With PBEsol+DMFT, we obtain for V₂AuAl in I4/mmm a largest screened d-shell local moment in the paramagnetic phase of 0.338 μ_B, a largest instantaneous d-shell moment m_inst of 1.954 μ_B and a quasiparticle mass enhancement of 1.410.

With EAM (force field), we obtain for FeCo2Ni9 in P4/mmm a volume per atom of 11.0 A^3/atom.